First-principles data

When the V_N defect in aluminium nitride (charge -2, spin 1/2, about Cs symmetry, nucleus: Al with 4 N at 1.86 to 1.90 Å, 5.24 Å from the atom with the most spin, mean of 2 alike) is calculated with PBEsol on HSE06 geometries (remark: the isotropic part lacks core polarization), the isotropic hyperfine parameter a for ²⁷Al is 33.0 MHz and the ²⁷Al anisotropic hyperfine constant b (A∥ = a + 2b) is 1.76 MHz. When the C_i defect in alpha-aluminium oxide (charge +1, spin 1/2, about C1 symmetry, nucleus: Al with 6 O at 1.84 to 2.03 Å, 2.5 Å from the atom with the most spin) is calculated with PBEsol on HSE06 geometries (remark: this charge is never the stable one; the isotropic part lacks core polarization), the isotropic hyperfine parameter a for ²⁷Al is 24.5 MHz and the ²⁷Al anisotropic hyperfine constant b (A∥ = a + 2b) is 1.56 MHz.